Computed values

Compound & Symmetry & System & Method & Phonon frequency below which 50% of the heat is carried for a grain size of 100 nm [cm-1] & Phonon frequency below which 90% of the heat is carried for a grain size of 100 nm [cm-1] \\
\hline
GaPO3S & P1 & at 300 K & r2SCAN meta-GGA & 68 & 136 \\